{"formula": "Ti-Pd compound Ti₅Pd", "sg": "Cmmm", "case": "Ta substituting for Ti (Ta_Ti) (site 2 of 3), sublattice concentration 1/20", "xc": "PBEsol", "N(E) within ~0.4 eV of E_F [states/eV per atom]": 1.433}
{"formula": "BaCu6As2", "sg": "P4/mmm", "case": "Ge substituting for As, 12.5% Ge", "xc": "r2SCAN", "N(E) within ~0.4 eV of E_F [states/eV per atom]": 0.295}
{"formula": "Zr-In compound Zr₇In", "sg": "Fm-3m", "case": "neutral In monovacancy (V_In), cell size N_atoms = 32", "xc": "HSE06", "N(E) within ~0.4 eV of E_F [states/eV per atom]": 1.150}
{"formula": "Mg-Sc-Ag compound MgSc₄Ag₅", "sg": "P4/mmm", "case": "neutral Ag monovacancy (V_Ag) (site 3 of 3), cell size N_atoms = 40", "xc": "SOGGA11", "N(E) within ~0.4 eV of E_F [states/eV per atom]": 0.822}
{"formula": "ordered Sn₀.₂Ge₀.₈", "sg": "C2/m", "case": "Sb substituting for Sn (Sb_Sn), sublattice concentration 1/6", "xc": "r²SCAN-L", "N(E) within ~0.4 eV of E_F [states/eV per atom]": 0.205}
{"formula": "In-Sn compound In₃Sn₅", "sg": "Pmmm", "case": "neutral Sn monovacancy (V_Sn) (site 2 of 4), cell size N_atoms = 32", "xc": "rev-vdW-DF2", "N(E) within ~0.4 eV of E_F [states/eV per atom]": 0.532}
{"formula": "δ′-Ti₂N", "sg": "I4₁/amd", "case": "Zr substituting for Ti (Zr_Ti), sublattice concentration 1/20", "xc": "PBEsol", "N(E) within ~0.4 eV of E_F [states/eV per atom]": 0.471}
{"formula": "Ti-Co-Cu-Al compound TiCoCuAl", "sg": "F-43m", "xc": "r2SCAN", "N(E) within ~0.4 eV of E_F [states/eV per atom]": 0.725}
{"formula": "lanthanum iron silicide (LaFeSi₂)", "sg": "P2₁/m", "case": "neutral interstitial B (Bᵢ), cell size N_atoms = 32", "xc": "PBEsol", "N(E) within ~0.4 eV of E_F [states/eV per atom]": 0.541}
{"formula": "AlB2-type ScB₂", "sg": "P6/mmm", "case": "C substituting for B (C_B), sublattice concentration 1/16", "xc": "rSCAN", "N(E) within ~0.4 eV of E_F [states/eV per atom]": 0.273}
{"formula": "Ti-Rh-In compound Ti₃Rh₄In", "sg": "C2/m", "xc": "PBEsol", "N(E) within ~0.4 eV of E_F [states/eV per atom]": 0.822}
{"formula": "Ta-W-Cu-Al compound Ta₃WCu₄Al₄", "sg": "Cm", "case": "Hf substituting for Ta (Hf_Ta) (next to 7 Al, 5 Cu, 1 Ta and 3 W), sublattice concentration 1/9", "xc": "HSE06", "N(E) within ~0.4 eV of E_F [states/eV per atom]": 0.297}
{"formula": "PdCu2", "sg": "I4/mmm", "xc": "r2SCAN", "N(E) within ~0.4 eV of E_F [states/eV per atom]": 0.280}
{"formula": "Sc-Ir-Pd-Zn compound Sc₄Ir₂PdZn", "sg": "R-3m", "xc": "HSE12s", "N(E) within ~0.4 eV of E_F [states/eV per atom]": 0.417}
{"formula": "calcium ruthenium cobalt silicide (CaRuCoSi₂)", "sg": "I-4m2", "case": "Pt substituting for Co (Pt_Co), sublattice concentration 1/5", "xc": "r²SCAN-L", "N(E) within ~0.4 eV of E_F [states/eV per atom]": 0.459}
{"formula": "scandium iridium arsenide (ScIr₂As₂)", "sg": "Fmmm", "xc": "HSE06", "N(E) within ~0.4 eV of E_F [states/eV per atom]": 0.427}